DFT results

amorphous indium gallium zinc oxide with an atomic ratio of In:Ga:Zn = 1:1:4, O atom (bonded to 1 In, 1 Ga and 2 Zn; 3.67 Å from the defect) at interstitial H (charge -1; as a hydroxyl; nearest metals Ga at 2.4 Å, Ga at 2.6 Å, Ga at 2.6 Å, Zn at 2.7 Å and Zn at 2.8 Å); r2SCAN (remark: not checked against measurements; a learned potential made the glass; it may ionize in a larger cell; metals trap two of the electrons, and in HSE06 such forms are almost never as stable as charge +1; includes a lasting rearrangement of the glass; without the cell's charged background, about 0.2 eV higher per unit of positive charge; with the core hole its sign may differ); initial-state O 1s core-level shift (CLS) from the mean O binding energy in the defect-free film: 0.40 eV; change in the atom's initial-state O 1s binding energy on introducing the defect: 0.09 eV
SiCl4* → SiCl3* + Cl* reaction on PF3-precovered (3.1 PF3/nm²) RuSi(110) of CsCl type with Ru/Si termination, 0.97 nm² cell; rev-vdW-DF2 (remark: DFT didn't follow the whole path); dTS(Cl-Si), breaking bond: 2.19 Å; imaginary frequency of the transition state (magnitude, rigid slab): 117 1/cm; Q_ads^TS (Bader, net): -0.19 e; ZPE correction to the forward barrier: -0.03 eV
orthorhombic Ca2Pt2Cd [#71]; r2SCAN (remark: not checked against measurements); EPC constant λ: 0.247; λtr (∥ a): 0.257; λtr along the b axis: 0.247; c-axis transport electron–phonon coupling constant: 0.221; Allen-Dynes logarithmic average phonon frequency: 10.7 meV
wurtzite ZnO [P63mc], Ag on Zn's site, charge -1; PBEsol (remark: rough, as an atom is too loosely held to be harmonic); Ag–O stretching force constant for the nearest O atom: 3.6 eV/Å²; radial force constant kr between Ag and each of the 2nd to 4th closest neighbouring O atoms: 3.2 eV/Å²
OH-terminated amorphous SiO2 (4.1 OH nm⁻²), band of the O-H stretch of hydrogen-bonded OH bonded to Si (the lower in wavenumber of 2 such; one mode per cell) at the reacting site after the step (O)2Hf(NEtMe)2* + H2O → (O)2Hf(NEtMe)(OH)* + HNEtMe (earlier: Hf(NEtMe)4 binds at O-H and loses NEtMe as HNEtMe, then the grafted group loses NEtMe as HNEtMe to another O-H), 1.5 nm² cell; PBEsol (remark: not checked against measurements; one small patch, and a learned potential made the glass; the product may have lower forms; rough, from few k-points); in-plane IR intensity per cell (x + y): 3400 km/mol
amorphous In-Zn-O with In:Zn = 5:1, In atom (with a share of the trapped electrons; neighbours O at 2.17, 2.25, 2.30, 2.32 and 2.45 Å; nearest metal Zn at 2.79 Å; 3.53 Å from the defect) at interstitial H (charge -1; as a hydroxyl; nearest metals Zn at 2.4 Å, In at 2.6 Å, In at 2.6 Å, In at 2.7 Å and In at 2.9 Å); r2SCAN (remark: a learned potential made the glass; metals trap two of the electrons, and in HSE06 such forms are almost never as stable as charge +1; includes a lasting rearrangement of the glass); defect-induced increase in the s-electron population of the atom's sphere: 0.11
an O vacancy with added 2 H near the interface of Si4O5N2 on Si(001), 1.5 Å into the amorphous Si4O5N2 from interface 1; HSE06 (remark: one site in one model; not checked against measurements); binding energy (positive if bound) relative to 2 separate atoms of interstitial H 4.3 Å into the amorphous Si4O5N2 (Fermi level at the VBM of Si): 1.36 eV; binding energy (positive if bound) relative to 2 separate atoms of interstitial H 4.3 Å into the amorphous Si4O5N2 (Fermi level at mid-gap of Si): 2.49 eV; binding energy (positive if bound) relative to 2 separate atoms of interstitial H 4.3 Å into the amorphous Si4O5N2 (Fermi level at the CBM of Si): 1.73 eV
adsorbate-free Ru(0001), band of the antisymmetric N-H stretch of NH2 bonded to two Ru (2 modes per cell) at the reacting site after the step N2H4 → NH2* + NH2* (N2H4 dissociates at its N-N bond), 1.0 nm² cell; PBEsol (remark: such values missed their lab check in r2SCAN+rVV10; the product may have lower forms); mean harmonic wavenumber weighted by IR intensity: 3411 1/cm